Simulation summary

## Mo(CH3NCH2)(N(CH3)2)3 adsorbed on Mo(110)
optB88-vdW//rev-vdW-DF2 results
remark: the same calculation in rev-vdW-DF2 missed its lab check
formation energy (against Mo(s), CH4(g), NH3(g) and H2(g)): 4.45 eV

## CH3N(CH3)CH2CH adsorbed on Si-terminated CoSi2(111)
optB88-vdW//rev-vdW-DF2 results
remark: the same calculation in rev-vdW-DF2 missed its lab check
formation energy (against CH4(g), NH3(g) and H2(g)): 2.58 eV

## cyclic C(CHC)CHCHCHCH adsorbed on the Ru(0001) surface
RPBE//rev-vdW-DF2 results
remark: the same calculation in rev-vdW-DF2 missed its lab check
formation energy (against CH4(g) and H2(g)): 8.23 eV

## N_O in a-InGaZnO$_{4}$ (cooling rate 3 K/ps), O position with first-shell Ga at 1.89, 1.89, 1.92 Å in the undefected host, E$_{F}$ at the CB minimum, (1/2)N$_{2}$ and (1/2)O$_{2}$ as energy references
HISS results
remark: a learned potential made the glass; not checked against measurements, and a related check on crystals missed; one site in one model; includes a lasting rearrangement of the glass
formation energy (charge +1): 5.59 eV

## interstitial H$_{2}$ in amorphous InGaZnO_x (In:Ga:Zn = 1:3:2), relative to H$_{2}$ in the gas phase, Fermi level at the CBM, averaged over positions next to voids
HISS results
remark: a learned potential made the glass; not checked against measurements
formation energy (charge 0, where H2 stays whole): 0.18 eV

## interstitial O near the interface of amorphous HfO2 on amorphous InGaZnO4, 0.5 Å into the amorphous HfO2 from interface 1, bonded to 1 O + 1 Zn at charge +2, bonded to 1 Hf + 1 In + 1 Zn at charge -2, Fermi level at the VBM of amorphous InGaZnO4, against O2 molecules
HISS results
remark: one site in one model; not checked against measurements
formation energy (charge 0): 0.37 eV

## BBB on the (211) surface of iridium
rev-vdW-DF2 results
remark: this method missed its lab check
formation energy (against BH3(g) and H2(g)): -4.58 eV

## N(CH$_{3}$)$_{2}$ adsorbate on the Si termination of HfSi(210) (axis convention b < c < a)
rev-vdW-DF2 results
remark: this method missed its lab check
formation energy (against CH4(g), NH3(g) and H2(g)): 0.99 eV

## SiH2N(CH3)2 adsorbed on Si-terminated C54-TiSi2(111)
optB88-vdW//rev-vdW-DF2 results
remark: the same calculation in rev-vdW-DF2 missed its lab check
formation energy (against CH4(g), NH3(g), SiH4(g) and H2(g)): 0.36 eV

## interstitial O$_{2}$ in amorphous In-Zn-O (In:Zn = 1:5), at a site beside a void where it rests at charge 0 as a triplet O2 molecule, with O bonded to In at 2.62 Å, and O bonded to Zn at 2.44 Å, Fermi level at the conduction band minimum, against O2 gas
r²SCAN results
remark: a learned potential made the glass; not checked against measurements, and a related check on crystals missed; without dispersion; one site in one model; includes a lasting rearrangement of the glass
formation energy (charge -1): -0.57 eV
formation energy (charge -2): -0.87 eV

## F interstitial in amorphous In-Ga-Zn-O (In:Ga:Zn = 3:2:1), site of a threefold-coordinated fluoride anion at charge -1, F bound to Ga at 1.93 Å and In at 2.29 and 2.58 Å, E$_{F}$ at the bottom of the conduction band, with respect to ½F$_{2}$
r²SCAN results
remark: a learned potential made the glass; not checked against measurements; one site in one model
formation energy (charge -1): -3.08 eV

## Rh(PF3)4 adsorbed on Rh(111)
rev-vdW-DF2 results
remark: this method missed its lab check; some starts fell apart, so it may be short-lived
formation energy (against Rh(s), HF(g), PH3(g) and H2(g)): -9.41 eV

## adsorbed CCHCHCHC on Al/Ir-terminated IrAl(110)
RPBE//rev-vdW-DF2 results
remark: the same calculation in rev-vdW-DF2 missed its lab check
formation energy (against CH4(g) and H2(g)): 7.06 eV

## AlH(dmap) adsorbed on Al/Ni-terminated NiAl(110), dmap: 1-dimethylamino-2-propoxide
optB88-vdW//rev-vdW-DF2 results
remark: the same calculation in rev-vdW-DF2 missed its lab check
formation energy (against Al(s), CH4(g), H2O(g), NH3(g) and H2(g)): 1.32 eV

## missing O atom near the interface of amorphous Al$_{2}$O$_{3}$ with amorphous InGaZnO$_{4}$, interface 2, depth 5.1 Å into a-Al$_{2}$O$_{3}$, first shell of 3 Al, Fermi energy at the a-InGaZnO$_{4}$ VBM, molecular O$_{2}$ as reference
HSE results
remark: one site in one model; not checked against measurements
formation energy (charge +1): 2.87 eV
formation energy (charge 0): 5.97 eV

## F_O in amorphous In-Ga-Zn-O (In:Ga:Zn = 2:3:1), at an O site originally bonded to Ga at 1.86 Å, In at 2.05 Å, Ga at 2.23 Å, Fermi level at the conduction band minimum, against ½F2 and ½O2
HSE06 (relaxed in HSE06) results
remark: a learned potential made the glass; not checked against measurements; one site in one model; may include the glass's own relaxation
formation energy (charge +1): -0.50 eV
formation energy (charge -1): -0.36 eV

## ScCp adsorbed on Al/Sc-terminated Al3Sc(111)
r2SCAN+rVV10//rev-vdW-DF2 results
remark: the same calculation in rev-vdW-DF2 missed its lab check
formation energy (against Sc(s), CH4(g) and H2(g)): 4.06 eV

## interstitial H near the interfaces of the HfO$_{2}$/SiO$_{2}$ stack on Si(001), 1.6 Å into the amorphous SiO2 from interface 1, the upper (001) face of Si against SiO2, bonded to 1 Si at charge +1, bonded to 1 Si at charge -1, Fermi level at the VBM of Si, against H2 molecules
HSE results
remark: one site in one model; not checked against measurements
formation energy (charge -1): 1.30 eV

## CH$_{3}$N(CH$_{2}$)CH$_{2}$O on the (111) surface of copper
optB88-vdW//rev-vdW-DF2 results
remark: the same calculation in rev-vdW-DF2 missed its lab check
formation energy (against CH4(g), NH3(g), H2O(g) and H2(g)): 3.48 eV

## CH$_{3}$CH(CH$_{2}$)NCHCNC on Ni-terminated δ-Ni$_{2}$Si(100), axes b < a < c
r2SCAN+rVV10//rev-vdW-DF2 results
remark: the same calculation in rev-vdW-DF2 missed its lab check
formation energy (against CH4(g), NH3(g) and H2(g)): 8.76 eV

## CHCHNH adsorbed on Si-terminated NiSi2(111)
r2SCAN+rVV10//rev-vdW-DF2 results
remark: the same calculation in rev-vdW-DF2 missed its lab check
formation energy (against CH4(g), NH3(g) and H2(g)): 2.19 eV

## an interstitial H2 molecule in amorphous In-Ga-Zn oxide (In:Ga:Zn = 4:2:3), mean over sites beside voids, Fermi level at the conduction band minimum, against H2 gas
HSE results
remark: a learned potential made the glass; not checked against measurements
formation energy (charge 0, where H2 stays whole): 0.28 eV

## SiClI$_{2}$ adsorbate on IrSi(011) with Si termination, indexed with axes b < a < c
rev-vdW-DF2 results
remark: this method missed its lab check; some starts fell apart, so it may be short-lived
formation energy (against HCl(g), SiH4(g), HI(g) and H2(g)): -4.11 eV

## F_O in amorphous Ga-Zn oxide (Ga:Zn = 5:1), at an O site with original bond lengths of 1.80 and 1.83 Å (Ga–O) and 2.03 Å (Zn–O), E$_{F}$ at the CBM, relative to ½F$_{2}$ and ½O$_{2}$
r²SCAN results
remark: a learned potential made the glass; not checked against measurements; one site in one model
formation energy (charge +1): -0.47 eV